{"compound": "lanthanum yttriate (LaYO₃)", "space_group": "P2₁/m, monoclinic", "system": "(010) facet, 5.6 Å film", "method": "DFT-LDA", "γ_surf [J/m2]": 1.46}
{"compound": "B3As2Sb", "space_group": "P3m1", "system": "(11-20) surface, 3.5 Å film", "method": "DFT (PBEsol)", "γ_surf [J/m2]": 1.08}
{"compound": "TaMo", "space_group": "Cmmm", "system": "(010) surface, 7.0 Å film", "method": "EAM (force field)", "γ_surf [J/m2]": 2.15}
{"compound": "TiTaAl4", "space_group": "Amm2", "system": "(010) surface, 3.9 Å film", "method": "DFT (PBEsol)", "γ_surf [J/m2]": 2.00}
{"compound": "LiAlO2", "space_group": "P41212", "system": "(001) surface, 7.8 Å film", "method": "MACE-MPA-0 (machine-learned potential)", "γ_surf [J/m2]": 1.56}
{"compound": "stage-1 LiC₆(101̄0) surface", "system": "7.5 Å film", "method": "DFT (PBEsol)", "remark": "doubtful: it includes the strain energy of another functional's geometry", "γ_surf [J/m2]": 3.92}
{"compound": "NaBiO₂(001) surface", "space_group": "C2/c, monoclinic", "system": "4.8 Å film", "method": "revPBE", "γ_surf [J/m2]": 0.23}
{"compound": "TaNb₃V₂C₆(100) surface", "space_group": "C2/m, monoclinic", "system": "13.8 Å film", "method": "r2SCAN meta-GGA", "remark": "doubtful: it includes the strain energy of another functional's geometry", "γ_surf [J/m2]": 3.13}
{"compound": "MgPb(112̄0) surface", "space_group": "R3̄m, rhombohedral", "system": "8.9 Å film", "method": "PET-OMat-S (machine-learned potential)", "γ_surf [J/m2]": 0.40}
{"compound": "InS", "space_group": "Pnnm", "system": "(010) surface, 16.0 Å film", "method": "DFT (PBE)", "γ_surf [J/m2]": 0.76}
{"compound": "rhombohedral elemental antimony(101̄1) surface", "system": "14.4 Å film", "method": "optB86b-vdW", "remark": "doubtful: it includes the strain energy of another functional's geometry", "γ_surf [J/m2]": 0.53}
{"compound": "Mn₂NiAu(110) surface", "space_group": "P4/mmm, tetragonal", "system": "8.3 Å film", "method": "DFT-LDA", "γ_surf [J/m2]": 2.13}
{"compound": "corundum-type In2O3", "space_group": "R-3c", "system": "(0001) surface, 4.9 Å film", "method": "PBE+D3(BJ)", "remark": "doubtful: it includes the strain energy of another functional's geometry", "γ_surf [J/m2]": 1.36}
{"compound": "Al4PAs2Sb", "space_group": "Cm", "system": "(010) surface, 10.2 Å film", "method": "DFT-LDA", "remark": "doubtful: it includes the strain energy of another functional's geometry", "γ_surf [J/m2]": 0.81}
{"compound": "Pd5Ni", "space_group": "P-3m1", "system": "(10-10) surface, 9.6 Å film", "method": "PET-OMat-S (machine-learned potential)", "γ_surf [J/m2]": 1.50}
{"compound": "MgZnO₂(010) surface", "space_group": "Pmc2₁, orthorhombic", "system": "11.2 Å film", "method": "DFT-LDA", "remark": "doubtful: it includes the strain energy of another functional's geometry", "γ_surf [J/m2]": 1.57}